First-principles data

DFT-r2SCAN run on Ru at the Σ13 (510)[001] symmetric tilt grain boundary in bcc Mo, substituting for Mo 1.3 Å from the boundary plane, one solute atom per 0.76 nm² (remark: this method missed its lab check) finished: E_seg vs. substitutional solute in bulk Mo (E_seg < 0: segregation favored) = -0.91 eV